Calculated properties

Within LDA, CoMnSi (Pnma) (remark: doubtful) is found to have a net spin moment of 0.73 μB/atom.
Within GGA-PBEsol, VSiC$_2$ (P3m1) is found to have a net spin moment of 0.06 μB/atom.
Within RPBE, Mn$_2$Na$_2$AsSb (P4mm) (under biaxial strain of -2.25% in the (001) plane) is found to have a net spin moment of 0.00 μB/atom.
VFeIrGe (F-43m) was studied in GGA-PBE (remark: not the ground state), where its net spin moment equals 0.48 μB/atom.